the aqueous oxidation of the Ge-Ge bond of Ge(GeH3)3-GeH3 (a cluster model of germanium) by peracetic acid with HF, 3 further explicit waters, etchant at 1 mol/L, its parts already together, one-step oxidation / ωB97M-V/C-PCM//B3LYP-D4 (remark: this method missed its lab check; B3LYP-D4 and ωB97M-V disagree, so the saddle may be misplaced; probably too high, as this functional overestimates saddles with a long O-O bond; ωB97M-V's barriers for Ge and SiGe are far above those from measured etch rates) / ΔG‡(25 °C, largest rise from reactants or any earlier minimum) 162.5 kJ/mol / log10 of the Eyring rate constant per bond (s⁻¹) at 25 °C and 1 M preassociated etchant -15.7
aqueous oxidation of the Si-H bond of SiH-H on an edge of a ten-atom cage cut from silicon and capped with H, as on a (100) face (a cluster model of silicon) by H2O2 with F⁻, 1 mol dm⁻³ preassociated etchant, 3 further water molecules treated explicitly, oxidation in more than one elementary step / r²SCAN-D4/SMD//B3LYP-D4 (remark: this method missed its lab check) / ΔG‡(25 °C, largest rise from reactants or any earlier minimum) 76.7 kJ/mol / log10 of the Eyring rate constant per bond (s⁻¹) at 25 °C and 1 M preassociated etchant -0.6
F⁻ attack on SiF3-C(SiH3)3 (a cluster representing SiC or SiCO) with Si–C cleavage in water, 3 added explicit waters, c(etchant) = 1 mol/L, along the associative path / ωB97M-V/SMD//B3LYP-D4 (remark: this method missed its lab check; rough, as its top isn't a saddle) / ΔG‡(25 °C, largest rise from reactants or any earlier minimum) 94.0 kJ/mol / log10(k_Eyring/s⁻¹) per bond at 25 °C with 1 mol/L etchant -3.7 / log_10 of the per-bond second-order Eyring rate constant (M⁻¹ s⁻¹) at 25 °C in the dilute limit -0.3
wet-etch step in which aqueous OH⁻ breaks the Si-O bond of the SiO2 cluster model Si(OH)F2-OSiH3, etchant at 1 mol/L, no additional explicit waters, associative path / ωB97M-V/C-PCM//B3LYP-D4 (remark: this method missed its lab check; with so few waters the barrier may be far off) / ΔG‡(25 °C, largest rise from reactants or any earlier minimum) 66.9 kJ/mol / log10(k_Eyring/s⁻¹) per bond at 25 °C with 1 mol/L etchant 1.1